DFT results

[r²SCAN+rVV10] a bilayer of WSSe (Se-W-S from the bottom) on MoSe2 with its upper layer shifted 5/6 of the cell's long diagonal from AbA AbA stacking, sites lettered from the bottom, anions in capitals, strained to a common lattice, AbA BcB is at 1/3 (remark: not checked against measurements): energy relative to AbA BcB stacking = 40.66 meV per unit cell, interlayer spacing between the facing atomic planes = 3.632 Å, electrostatic potential step (vacuum above minus below) = -671.4 mV